Simulation summary

Formula & System & Theory & Remark & Average segregation energy per antisite atom relative to a substitutional site in bulk RuAl (negative if bound) [eV] \\
\hline
52.2°-misoriented bicrystal of CsCl-type RuAl with Al replaced by Ru at the asymmetric Σ75 (3 4̄ 0)/(2 1̄1 10) interface & minimum-energy configuration among those tested, 3.0 antisite atoms/nm² & RPBE & not checked against measurements & -0.60 \\